amorphous GeSbSe (atomic ratio Ge:Sb:Se = 23:11:66) by r²SCAN+rVV10 (remark: a learned potential made the glass) -> gravimetric density 4.402 g/cm3, modulus of elasticity in tension 15.8 GPa, mean coordination number (MCN) 2.58, average bond length 2.443 Å, formation energy E_f -0.196 eV atom⁻¹
amorphous Hf–Zr–La–O–N (15.2 at.% Hf, 14 at.% Zr, 9.8 at.% La, 36.6 at.% O and 24.4 at.% N) by r²SCAN+rVV10 (remark: a learned potential made the glass) -> gravimetric density 7.294 g/cm3, modulus of elasticity in tension 130 GPa, cation coordination number (mean) 5.99, average bond length 2.245 Å, formation energy E_f -2.88 eV atom⁻¹